According to HSE, Sc on La's site in hexagonal La2O3 in P-3m1 (charge +1, spin 1/2, about Cs symmetry, nucleus: La with 7 O at 2.34 to 2.80 Å, 2.8 Å from the atom with the most spin, mean of 2 alike) (remark: the isotropic part lacks core polarization) has an isotropic hyperfine constant a_iso of ¹³⁹La of -12.2 MHz and an anisotropic ¹³⁹La hyperfine coupling constant b (A∥ = a + 2b) of -0.85 MHz.